Within DFT (r2SCAN), Ba3PtZn2 in Pnma, no. 62 is found to have a mean atomic volume of 35 Å³/atom.
YNi2Si in Pnma was studied in DFT-PBEsol, where its mean atomic volume equals 15 Å³/atom.
Within hybrid DFT (HSE06), pyrochlore Gd2Hf2O7 is found to have a mean atomic volume of 13 Å³/atom.
Within r2SCAN+rVV10, LaNiSb2 in P4/nmm is found to have a mean atomic volume of 24 Å³/atom.